First-principles data

At the r²SCAN+rVV10 level, hydroxylated monoclinic HfO2(-111) (2.3 terminal OH and 2.3 bridging OH per nm²) with adsorbed SiH3(NiPr2) (non-dissociative adsorption, θ = 0.76 nm⁻²) shows an adsorption-induced deformation energy of the surface of 0.78 eV, an adsorbate deformation energy of 1.83 eV, an interaction energy between the deformed adsorbate and the deformed surface of -3.69 eV and an adsorption energy contribution from nonlocal vdW correlation of -0.58 eV.
According to r²SCAN+rVV10, PH3 adsorbed on amorphous SiO2 with 4.1 F per nm² (non-dissociative adsorption, θ = 0.69 nm⁻²) (remark: one small patch, and a learned potential made the glass; the surface is metastable, as it has a lower form) has an adsorption-induced deformation energy of the surface of 0.00 eV, an adsorbate deformation energy of 0.00 eV, an interaction energy between the deformed adsorbate and the deformed surface of -0.28 eV, an adsorption energy contribution from nonlocal vdW correlation of -0.19 eV, a change in vibrational zero-point energy (ZPE) due to adsorption of 0.05 eV and a highest adsorbate harmonic frequency of 2418 cm^-1.
According to r²SCAN+rVV10, Ti(NEtMe)4 adsorbed on hydroxylated α-Al2O3(0001), with 15.3 bridging OH per nm² (non-dissociative adsorption, θ = 0.73 nm⁻²) has an adsorption-induced deformation energy of the surface of 0.05 eV, an adsorbate deformation energy of 0.17 eV, an interaction energy between the deformed adsorbate and the deformed surface of -1.23 eV and an adsorption energy contribution from nonlocal vdW correlation of -0.80 eV.
At the r²SCAN+rVV10 level, HfCl4 at the CH3-terminated Si(111) surface, one CH3 per topmost Si (non-dissociative adsorption, θ = 0.87 nm⁻²) shows an adsorption-induced deformation energy of the surface of 0.00 eV, an adsorbate deformation energy of 0.01 eV, an interaction energy between the deformed adsorbate and the deformed surface of -0.40 eV, an adsorption energy contribution from nonlocal vdW correlation of -0.27 eV, a change in vibrational zero-point energy (ZPE) due to adsorption of 0.01 eV and a highest adsorbate harmonic frequency of 397 cm^-1.
According to r²SCAN+rVV10, HNMe2 adsorbed on TiN(111), with a full layer of O in the places of the next N (coverage 1.08 per nm², intact) (remark: an idealized termination; a bond of the surface opens) has an adsorption-induced deformation energy of the surface of 1.02 eV, an adsorbate deformation energy of 0.04 eV, an interaction energy between the deformed adsorbate and the deformed surface of -2.14 eV and an adsorption energy contribution from nonlocal vdW correlation of -0.27 eV.